Simulation summary

r2SCAN predicts that Ba₂Rh in P3̄m1, no. 164 has a lattice constant a of 4.539 angstrom and a unit cell dimension c of 21.60 angstrom.

r2SCAN predicts that La₄Cu₄O₄SSe₃ in P4mm, no. 99 has a lattice constant a of 5.717 angstrom and a unit cell dimension c of 8.736 angstrom.

PBEsol predicts that ordered LaGa₀.₅Al₃.₅ in P4mm, no. 99 has a lattice constant a of 4.267 angstrom and a unit cell dimension c of 11.25 angstrom.

r2SCAN predicts that Hf₃C₂N in P3̄m1, no. 164 has a lattice constant a of 3.258 angstrom, a unit cell dimension c of 7.978 angstrom, a theoretical density of 12.99 g/cc, an average nearest-neighbor distance of 2.281 angstrom and a smallest interatomic separation of 2.258 angstrom.

r2SCAN predicts that S substituting for P (next to 2 Ga and 2 In) in In2GaAlP4 in Amm2 (1 in 24) has a lattice constant a of 4.024 angstrom, a lattice constant b of 8.017 angstrom, a unit cell dimension c of 11.43 angstrom, an average of the 4 shortest interatomic distances from the doping site of 2.551 angstrom and a change in cell volume per atom of 0.480 %.

r2SCAN predicts that Nb substituting for Mo (site 2 of 4) in Ta₂Mo₃ in P4/mmm, no. 123 (16.7% Nb substitution) has a lattice constant a of 3.210 angstrom, a unit cell dimension c of 16.20 angstrom, an average of the 8 shortest interatomic distances from the doping site of 2.857 angstrom and a change in cell volume per atom of 1.526 %.

r2SCAN predicts that V substituting for In in rock-salt InN in Fm-3m (1 in 16) has a lattice constant a of 4.633 angstrom, an average of the 6 shortest interatomic distances from the doping site of 2.235 angstrom and a change in cell volume per atom of -1.409 %.

r2SCAN predicts that Sc₂Co₂RhSn₂ in Cm, no. 8 has a lattice constant a of 7.595 angstrom, a lattice constant b of 4.386 angstrom, a unit cell dimension c of 7.514 angstrom, a theoretical density of 7.723 g/cc, an average nearest-neighbor distance of 2.638 angstrom and a mean bond length at the Rh site for 11-fold coordination of 2.815 angstrom.